DFT results

When Si3Ge2Sn (P3m1) is calculated with SevenNet-l3i5 (machine-learned potential), the lowest zone-centre optic mode frequency (negative when imaginary) is 60.66 1/cm.

When cubic K3Sb (Fm-3m) is calculated with hybrid DFT (HSE06), the calculated lowest direct bandgap is 1.853 eV. Measurements on it find a band gap of 1.4 eV (cubic, p-type photocathode).

When Sc₂AlGa₃ (R-3m, #166) is calculated with DFT-LDA, the calculated bandgap energy is 0.00 eV.

When the (100) surface of YMnSi (P4/nmm) (3.9 Å film) is calculated with DFT (PBEsol), the workfunction is 3.30 eV.

We ran PBE+D4 on MgCuAl₂(010) (Cmcm, #63) (13.8 Å thick film) and found that its workfunction is 3.69 eV.

When W₃MoO₁₂ (P4mm, #99) is calculated with DFT (PBE), the calculated widest gap in the density of states around EF is 0.226 eV and the calculated highest occupied to lowest unoccupied eigenvalue gap is 0.226 eV.

When yttrium oxytelluride(100) (I4/mmm, #139) (3.9 Å thick film) is calculated with hybrid DFT (HSE06), the VBM depth below vacuum is 4.97 eV.

When substitutional niobium on the tungsten site (NbW) (site 1 of 4) in W₄S₇Se (P3m1, #156) (site fraction 1/16) is calculated with PBE+D3(BJ), the calculated widest gap in the density of states around EF is 0.527 eV and the calculated highest occupied to lowest unoccupied eigenvalue gap is 0.000 eV.

When substitutional phosphorus on the sulfur site (PS) (site 2 of 4) in HfZrS₄ (P-3m1, #164) (site fraction 1/24) is calculated with PBE+D3(BJ), the unit cell dimension a is 3.615 Å, the lattice parameter c is 22.70 Å, the average of the 3 shortest interatomic distances from the doping site is 2.557 Å and the atomic volume change ΔΩ/Ω0 is -1.095 %.

We ran PET-OMAD-S (machine-learned potential) on phenacite-type germanium(IV) nitride and found that its ΔHf is -0.20 eV per atom. In the lab, Ge3N4 (phase not stated) shows a formation enthalpy of -0.0967 eV/atom (298 K).

When a neutral O vacancy (next to 1 W) in WO3 (P4/nmm) (32-atom cell, W-rich) is calculated with RPBE (remark: doubtful: it includes the strain energy of another functional's geometry), the E_form is 0.86 eV.

We ran MACE-MPA-0 (machine-learned potential) on YCd₄SbO₄ (P4/mmm, #123) and found that its average volume per atom is 18.7 Å³ per atom.

When TaAs2 (C2/m) is calculated with rSCAN (remark: doubtful: it includes the strain energy of another functional's geometry), the ΔHf is -0.54 eV per atom.

We ran DFT (PBEsol) on A15 Nb3Ga (Pm-3n) and found that its density of electronic states g(E) within roughly 0.4 eV on either side of the Fermi level is 1.246 states/eV per atom.

We ran RPBE on rutile germanium oxide(100) (11.0 Å thick film) and found that its VBM depth below vacuum is 8.27 eV.

We ran PET-MAD-S 1.6 (machine-learned potential) on NaLiGa₂S₄ (I-4, #82) and found that its average volume per atom is 21.7 Å³ per atom.